MoW2S6 (Cm, No. 8), neutral W-on-S antisite (site 2 of 6), 36 atoms per supercell by LDA -> calculated occupied-unoccupied gap 0.152 eV
MoS2, neutral Mo vacancy in a sheet, 36-atom cell by HSE06@PBE -> calculated occupied-unoccupied gap 0.893 eV
WS2 (P6_3/mmc, No. 194), Ga substitutional on W, 25% Ga substitution by rVV10 -> calculated occupied-unoccupied gap 0.000 eV
ZnBaSbF (P4/nmm, No. 129), In substitutional on Zn, sublattice concentration 1/8 by GGA-PBE -> calculated occupied-unoccupied gap 0.000 eV
TaNbO5 (P2/m), As substituting for O (site 5 of 6), 10% As by HSE -> calculated occupied-unoccupied gap 0.000 eV
ordered InP0.25As0.5Sb0.25 (P3m1, No. 156), neutral As-on-Sb antisite, 32 atoms per supercell by rev-vdW-DF2 -> calculated occupied-unoccupied gap 0.000 eV
Ga3As2Sb (P3m1, No. 156), C substitutional on As (site 2 of 2), 25% C substitution by PBE+D3(BJ) -> calculated occupied-unoccupied gap 0.000 eV
Ga3Al3As5Sb (P3m1), Sn substituting for Al (site 2 of 3), 1 in 12 by LDA -> calculated occupied-unoccupied gap 0.000 eV
MoSSe (Pnma), neutral Mo vacancy, 24-atom cell by rVV10 -> calculated occupied-unoccupied gap 0.069 eV
GaIn2As3 (P3m1, No. 156), Te substitutional on As (site 3 of 6), 16.7% Te substitution by GGA-PBEsol -> calculated occupied-unoccupied gap 0.000 eV
CuAsN2 (I-42d) by r²SCAN -> calculated occupied-unoccupied gap 0.110 eV
ordered Ge0.25Si0.75 (Fmm2, No. 42), P substitutional on Si (next to 1 Ge and 3 Si), 16.7% P substitution by LDA -> calculated occupied-unoccupied gap 0.000 eV
PdPtS2 (Pmm2), Sb substituting for Pt (site 2 of 2), 1 in 8 by GGA-PBEsol -> calculated occupied-unoccupied gap 0.000 eV
Pb3SnTeSe3 (Cm, No. 8), Bi substitutional on Te, sublattice concentration 1/4 by r²SCAN -> calculated occupied-unoccupied gap 0.000 eV
ordered In0.125Ga0.875Sb (P-4m2, No. 115), dopants far apart by SCAN -> calculated occupied-unoccupied gap 0.000 eV
Ga2TeSe (P3m1), neutral Ga-on-Te antisite (site 2 of 2), 32-atom cell by rSCAN -> calculated occupied-unoccupied gap 0.000 eV